DFT results

r2SCAN+SOC gives a neutral Ti monovacancy in TiLaSb2 in P4/nmm (relative to the pure elements, supercell of 32 atoms) (remark: doubtful: it includes the strain energy of another functional's geometry) a defect formation energy of 1.3 eV. MS-PBEl gives a neutral Zr-on-Pd antisite defect (site 1 of 4) in Pd9Zr2Y in P4/mmm (24-atom simulation cell) a density of states within about 0.4 eV of the Fermi level of 0.408 states/eV per atom. HSE06 predicts that the (001) surface of Ba2In2O5 in C2/m (11.9 Å film) has a mean distance to the nearest neighbour of 2.154 Å, a distance between the film's outermost nuclei of 11.00 Å and a shortest distance between two atoms of 1.979 Å. r²SCAN predicts that Al7Ti3 in P-1 has a density of states within about 0.4 eV of the Fermi level of 0.438 states/eV per atom. vdW-DF2 gives the CoLaPoO6 (11-20) surface in P312 (10.4 Å thin film) a calculated band gap of 0.3 eV. HSE06 gives the Co3Ta (10-10) surface in P63/mmc (8.8 Å thin film) (remark: doubtful: it includes the strain energy of another functional's geometry) a surface energy of 0.8 J/m2. HSE06 gives Mo7Ti in P4/mmm a density of states within about 0.4 eV of the Fermi level of 0.415 states/eV per atom. PBEsol predicts that a neutral Ba-on-Sr antisite defect in CaSr2Ba3 in Cmmm (24-atom simulation cell) has a density of states within about 0.4 eV of the Fermi level of 1.399 states/eV per atom. PBEsol gives the Fe4Mn (001) surface in I4/mmm (7.0 Å thin film) a mean distance to the nearest neighbour of 2.401 Å, a distance between the film's outermost nuclei of 5.583 Å and a shortest distance between two atoms of 2.396 Å. r²SCAN gives a neutral Zr vacancy in C15 ZrMo2 in Fd-3m (24-atom cell) a reflectance at 589 nm of 64.10 %, a refractive index at 589 nm of 3.857, an extinction coefficient at 589 nm of 4.403, a refractive index at 193 nm of 1.034 and an extinction coefficient at 193 nm of 2.764. r²SCAN predicts that the Zn2Pd2Ca (100) surface in I4/mmm (4.1 Å thin film) has a density of states within about 0.2 eV of the Fermi level of 0.380 states/eV per atom. LDA gives the GaTi4S8 (001) surface in F-43m (14.8 Å thin film) (remark: doubtful: it includes the strain energy of another functional's geometry) a surface energy of 0.5 J/m2.